C9H15GdO12 (space group Cc, monoclinic)
functional: r2SCAN+rVV10
effective DOS N_v (T = 300 K): 3.7e+20 cm^-3
energy separation to the next valence band of the same spin: 0.16 eV
energy separation between the spin-up and spin-down valence-band maxima: 0.00 eV

PbCuF6 (space group P-1, triclinic)
functional: r2SCAN
effective DOS N_v (T = 300 K): 2.2e+20 cm^-3
energy separation to the next valence band of the same spin: 1.14 eV
energy separation between the spin-up and spin-down valence-band maxima: 0.84 eV

TlCr3Se5 (space group C2/m, monoclinic)
functional: r2SCAN
effective DOS N_v (T = 300 K): 6.5e+19 cm^-3
energy separation to the next valence band of the same spin: 0.11 eV
energy separation between the spin-up and spin-down valence-band maxima: 0.22 eV

V5Se4S4 (space group C2/m, monoclinic)
functional: r2SCAN
effective DOS N_v (T = 300 K): 1.6e+20 cm^-3
energy separation to the next valence band of the same spin: 0.14 eV
energy separation between the spin-up and spin-down valence-band maxima: 0.24 eV

Rb2CuCl4 (space group Cmce, orthorhombic)
functional: r2SCAN+rVV10
effective DOS N_v (T = 300 K): 3.9e+19 cm^-3
energy separation to the next valence band of the same spin: 0.37 eV
energy separation between the spin-up and spin-down valence-band maxima: 0.46 eV

Zn(VO)2(PO4)2 (space group Fdd2, orthorhombic)
functional: r2SCAN+U
effective DOS N_v (T = 300 K): 8.9e+20 cm^-3
energy separation to the next valence band of the same spin: 0.00 eV
energy separation between the spin-up and spin-down valence-band maxima: 1.33 eV

RbKUBr6 (space group P-31c, trigonal)
functional: r2SCAN+U
effective DOS N_v (T = 300 K): 1.7e+21 cm^-3
energy separation to the next valence band of the same spin: 0.00 eV
energy separation between the spin-up and spin-down valence-band maxima: 0.81 eV

Na5MnS4 (space group Pmmn, orthorhombic)
functional: r2SCAN
effective DOS N_v (T = 300 K): 1e+20 cm^-3
energy separation to the next valence band of the same spin: 0.00 eV
energy separation between the spin-up and spin-down valence-band maxima: 0.94 eV

K2Mn2CrO6 (space group C2, monoclinic)
functional: r2SCAN+U
effective DOS N_v (T = 300 K): 4e+20 cm^-3
energy separation to the next valence band of the same spin: 1.57 eV
energy separation between the spin-up and spin-down valence-band maxima: 0.47 eV

NiMnCr2O6 (space group R3)
functional: r2SCAN+U
effective DOS N_v (T = 300 K): 1.5e+21 cm^-3
energy separation to the next valence band of the same spin: 0.01 eV
energy separation between the spin-up and spin-down valence-band maxima: 0.75 eV

Rb3GdF6 (space group C2/m, monoclinic)
functional: r2SCAN
effective DOS N_v (T = 300 K): 2.4e+21 cm^-3
energy separation to the next valence band of the same spin: 0.00 eV
energy separation between the spin-up and spin-down valence-band maxima: 0.81 eV

Cr2PaSbO8 (space group I-4m2)
functional: r2SCAN+U
effective DOS N_v (T = 300 K): 4.2e+19 cm^-3
energy separation to the next valence band of the same spin: 0.50 eV
energy separation between the spin-up and spin-down valence-band maxima: 0.75 eV

Sr2UAmO6 (space group P2_1/c, monoclinic)
functional: r2SCAN+U
effective DOS N_v (T = 300 K): 7.4e+20 cm^-3
energy separation to the next valence band of the same spin: 0.00 eV
energy separation between the spin-up and spin-down valence-band maxima: 2.32 eV

Tl2Ba3PuO9 (space group P-3m1, trigonal)
functional: r2SCAN
effective DOS N_v (T = 300 K): 1.3e+20 cm^-3
energy separation to the next valence band of the same spin: 0.49 eV
energy separation between the spin-up and spin-down valence-band maxima: 0.39 eV

RbPbMoF6 (space group Imma, orthorhombic)
functional: r2SCAN+U
effective DOS N_v (T = 300 K): 6e+20 cm^-3
energy separation to the next valence band of the same spin: 0.00 eV
energy separation between the spin-up and spin-down valence-band maxima: 1.24 eV

LiGaCr4Se8 (space group F-43m)
functional: r2SCAN
effective DOS N_v (T = 300 K): 4.7e+20 cm^-3
energy separation to the next valence band of the same spin: 0.00 eV
energy separation between the spin-up and spin-down valence-band maxima: 0.11 eV

Mn2HfS4 (space group P4_122, tetragonal)
functional: r2SCAN
effective DOS N_v (T = 300 K): 1.6e+19 cm^-3
energy separation to the next valence band of the same spin: 0.00 eV
energy separation between the spin-up and spin-down valence-band maxima: 0.42 eV

Zn2CoTa2O8 (space group C2/c, monoclinic)
functional: r2SCAN+U
effective DOS N_v (T = 300 K): 1.5e+20 cm^-3
energy separation to the next valence band of the same spin: 0.10 eV
energy separation between the spin-up and spin-down valence-band maxima: 0.31 eV

RbCdRuBr6 (space group C2, monoclinic)
functional: r2SCAN+rVV10
effective DOS N_v (T = 300 K): 3.6e+20 cm^-3
energy separation to the next valence band of the same spin: 0.01 eV
energy separation between the spin-up and spin-down valence-band maxima: 0.33 eV

Yb2Cu(SO4)2(TeO3)2 (space group P-1)
functional: r2SCAN
effective DOS N_v (T = 300 K): 1.4e+21 cm^-3
energy separation to the next valence band of the same spin: 0.60 eV
energy separation between the spin-up and spin-down valence-band maxima: 0.26 eV

NiFe2I6Br2 (space group P-3, trigonal)
functional: r2SCAN+U+rVV10
effective DOS N_v (T = 300 K): 7.7e+19 cm^-3
energy separation to the next valence band of the same spin: 0.00 eV
energy separation between the spin-up and spin-down valence-band maxima: 0.24 eV

RaSrCrAmO6 (space group C2/c, monoclinic)
functional: r2SCAN+U
effective DOS N_v (T = 300 K): 3.1e+20 cm^-3
energy separation to the next valence band of the same spin: 0.00 eV
energy separation between the spin-up and spin-down valence-band maxima: 0.20 eV

Cs2LiCmI6 (space group Fm-3m, cubic)
functional: r2SCAN+rVV10
effective DOS N_v (T = 300 K): 2.6e+20 cm^-3
energy separation to the next valence band of the same spin: 0.00 eV
energy separation between the spin-up and spin-down valence-band maxima: 0.00 eV

α-NaOH (space group Cmcm, orthorhombic)
functional: r2SCAN+rVV10
effective DOS N_v (T = 300 K): 3.2e+20 cm^-3
splitting of the top two valence bands: 0.01 eV